* NbVN2 (space group Pmm2): PET-OMat-S (machine-learned potential) ΔE_f -1.12 eV/atom
* antimony trisulfide, 2D slab, -1.5% biaxial strain in its plane: optB88-vdW electron affinity χ 4.31 eV
* cubic BaNbO6SrTi (space group F-43m, cubic): SCAN DOS within ~0.2 eV of E_F 0.210 states/eV per atom
* trigonal MoS2Se2V (space group P3m1, trigonal), +1.5% biaxial strain in the (0001) plane: PBE+D3(BJ) maximum site-projected spin moment 0.728 μ_B, E_strained − E_unstrained 5.343 meV per atom, direction-averaged in-plane stress σ_ip (positive for tension) 3.236 GPa
* cubic BaZrO3 (space group Pm-3m), +1.5% shear strain between [001] and [110]: PBEsol E_strained − E_unstrained 0.886 meV per atom, shearing stress 1.297 GPa
* defect chalcopyrite HgGa2Se4 (space group I-4): WC atomic volume 25.5 Å^3/atom
* cubic ordered Sn0.125Si0.875 (space group P-43m, cubic), on the lattice of GeSi7: optB88-vdW computed lowest direct band-gap energy E_dir 0.301 eV
* TiCoCu2 (space group P4mm), +1.5% biaxial strain in the (001) plane, other dimensions held: r2SCAN DOS at E_F 0.469 states/eV per atom, Fermi velocity averaged over the Fermi surface 3.450 10⁵ m/s